## SnPtS$_4$ (P3m1), neutral platinum vacancy (V$_{Pt}$), 24-atom supercell, referenced to the pure elements
MACE-MPA-0+D3(BJ) (machine-learned potential) results
ΔE$_f$: 3.87 eV

## TiPtNi3Al5 (P1), neutral Ni vacancy (next to 8 Al and 4 Ni), 30-atom cell, from the pure elements
BEEF-vdW results
remark: doubtful: it includes the strain energy of another functional's geometry
ΔE$_f$: 1.32 eV

## Si$_6$C$_5$Ge (C222), neutral silicon vacancy (V$_{Si}$) (3-fold site), 48-atom supercell, referenced to the pure elements
MS1 results
remark: doubtful: it includes the strain energy of another functional's geometry
ΔE$_f$: 1.22 eV

## Ca$_5$MgZn$_2$ (Fmmm), neutral zinc self-interstitial (Zn$_{i}$), 32-atom supercell, referenced to the pure elements
HSE06 results
remark: doubtful: it includes the strain energy of another functional's geometry
ΔE$_f$: 0.37 eV

## Sr$_2$Pt$_4$Zn$_3$In (P$\bar{4}$m2), neutral indium on the strontium site (In$_{Sr}$), 30-atom supercell, referenced to the pure elements
MACE-MPA-0 (machine-learned potential) results
ΔE$_f$: 2.12 eV

## Zr$_2$Ta$_3$C$_5$ (I4/mmm), neutral tantalum vacancy (V$_{Ta}$) (site 2 of 2), 50-atom supercell, referenced to the pure elements
r2SCAN results
ΔE$_f$: 3.87 eV

## Hf$_2$VPd$_9$ (P4/mmm), neutral palladium on the hafnium site (Pd$_{Hf}$), 24-atom supercell, referenced to the pure elements
vdW-DF results
remark: doubtful: it includes the strain energy of another functional's geometry
ΔE$_f$: 2.51 eV

## Ga6AlP6As (R3m), neutral Ga vacancy (site 3 of 6), 42-atom cell, from the pure elements
r2SCAN+rVV10 results
ΔE$_f$: 4.56 eV